According to DFT (r2SCAN), FeRh4Ga3 (P4/mmm, #123) has a C11 of 343 GPa, a C12 of 137 GPa, a C13 of 167 GPa, a C33 of 315 GPa, a C44 of 103 GPa and a C66 of 72.5 GPa.
According to r²SCAN+rVV10, La7BiSb2N2 (I4/mmm) has a C11 of 123 GPa, a C12 of 31.2 GPa, a C13 of 45.2 GPa, a C33 of 124 GPa, a C44 of 25.2 GPa and a C66 of 36.6 GPa.
At the DFT (r2SCAN) level, W8Mn (I4/mmm, #139) shows a C11 of 455 GPa, a C12 of 190 GPa, a C13 of 194 GPa, a C33 of 480 GPa, a C44 of 130 GPa and a C66 of 128 GPa.
According to DFT (r2SCAN), Sr8In2Ga (C2/m, #12) has a C44 of 18.8 GPa, a C55 of 9.9 GPa, a C66 of 18.2 GPa, a C15 of -4.7 GPa, a C25 of 0.8 GPa and a C35 of -0.2 GPa.
According to DFT (r2SCAN), ScZr5C6 (C2/m, #12) has a C11 of 417 GPa, a C12 of 116 GPa, a C13 of 119 GPa, a C22 of 419 GPa, a C23 of 120 GPa and a C33 of 414 GPa.
According to DFT (r2SCAN), TlNbO(P2O7) (P21/c) has a C46 of 7.1 GPa.
At the DFT (r2SCAN) level, TlAgSe (Pnma) shows a C11 of 48.5 GPa, a C12 of 36.7 GPa, a C13 of 36.9 GPa, a C22 of 70.3 GPa, a C23 of 45.6 GPa and a C33 of 58.9 GPa.
According to DFT (r2SCAN), ZnGeAsP (I212121, #24) has a C44 of 63.9 GPa, a C55 of 62.9 GPa and a C66 of 62.8 GPa.
According to r²SCAN+rVV10, Ba2HfSe2S2 (I4/mmm, #139) has a C11 of 131 GPa, a C12 of 32.1 GPa, a C13 of 27.0 GPa, a C33 of 108 GPa, a C44 of 20.8 GPa and a C66 of 34.2 GPa.
According to DFT (r2SCAN), Hf4Ni3P8 (P-4m2, #115) has a C11 of 266 GPa, a C12 of 95.8 GPa, a C13 of 125 GPa, a C33 of 236 GPa, a C44 of 91.0 GPa and a C66 of 92.2 GPa.
According to DFT (r2SCAN), β-K2CO3 (C2/c) (remark: elastically unstable) has a C46 of -7.1 GPa.
At the DFT (r2SCAN) level, HfTi2Ge (Cmcm, #63) shows a C11 of 184 GPa, a C12 of 72.7 GPa, a C13 of 123 GPa, a C22 of 267 GPa, a C23 of 72.6 GPa and a C33 of 184 GPa.
At the DFT (r2SCAN) level, ordered Hf2.5Zr0.5C2 (C2/m, #12) shows a C44 of 53.1 GPa, a C55 of 97.2 GPa, a C66 of 122 GPa, a C15 of -5.0 GPa, a C25 of 0.1 GPa and a C35 of -5.7 GPa.
According to DFT (r2SCAN), Pd5Cu2Sb (I4/mmm, #139) has a C11 of 231 GPa, a C12 of 125 GPa, a C13 of 153 GPa, a C33 of 192 GPa, a C44 of 72.7 GPa and a C66 of 43.4 GPa.
According to DFT (r2SCAN), MnRh4Al3 (I4/mmm) has a C11 of 363 GPa, a C12 of 120 GPa, a C13 of 135 GPa, a C33 of 343 GPa, a C44 of 122 GPa and a C66 of 104 GPa.
According to DFT (r2SCAN), BaMg5Cu2 (Immm, #71) has a C44 of 15.2 GPa, a C55 of 17.0 GPa and a C66 of 29.5 GPa.